| Crystal | Symmetry | System | Method | Result |
|---|---|---|---|---|
| Nb₂Cr₂CN | P4mm, no. 99 | - | DFT (r2SCAN) | density of states within about 0.4 eV of the Fermi level 0.422 states/eV per atom |
| Si₄Ge₃C | P-43m, no. 215 | - | DFT-PBE | density of states within about 0.4 eV of the Fermi level 0.100 states/eV per atom; highest zone-centre vibration of the computed cell 547.4 cm⁻¹; energy of mixing from SiGe and SiC in the F-43m structure 268.6 meV/atom |
| Si₃C | R-3m, no. 166 | substitutional P on the Si site (next to 3 C), 4.17% P | GFN1-xTB (tight binding) | density of states within about 0.4 eV of the Fermi level 0.180 states/eV per atom |
| Ti₂SnCN₂ | P3m1, no. 156 | - | DFT-PBE | density of states within about 0.4 eV of the Fermi level 0.259 states/eV per atom |